At the r2SCAN meta-GGA level, Ir$_2$Ga [No. 12] shows a D(E$_F$) with spin-orbit interaction of 0.59 per eV per atom.
At the r2SCAN meta-GGA level, Rh$_4$Pt$_3$Cu [No. 12] shows a D(E$_F$) with spin-orbit interaction of 1.20 per eV per atom and an atomisation energy per atom including spin-orbit effects of 5.07 eV/atom.
At the r2SCAN meta-GGA level, NiRu$_2$Pt$_2$ [No. 139] shows a D(E$_F$) with spin-orbit interaction of 1.02 per eV per atom and an atomisation energy per atom including spin-orbit effects of 5.46 eV/atom.
According to r2SCAN meta-GGA, Sr$_2$PdGa$_3$Sn$_4$ [No. 115] has a D(E$_F$) with spin-orbit interaction of 0.40 per eV per atom.
According to r2SCAN meta-GGA, ordered SrTa$_{0.5}$Nb$_{0.5}$O$_3$ [No. 225] has a D(E$_F$) with spin-orbit interaction of 0.24 per eV per atom.
At the r2SCAN meta-GGA level, La$_2$Ga$_2$Sn [No. 127] shows a D(E$_F$) with spin-orbit interaction of 0.39 per eV per atom.
At the r2SCAN meta-GGA level, Cs$_3$NaHg$_2$F$_9$ [No. 164] shows a D(E$_F$) with spin-orbit interaction of 0.19 per eV per atom.
At the r2SCAN meta-GGA level, Y2Ir5ZnB2 [P4/mbm, no. 127] shows a D(E$_F$) with spin-orbit interaction of 0.38 per eV per atom and an atomisation energy per atom including spin-orbit effects of 6.10 eV/atom.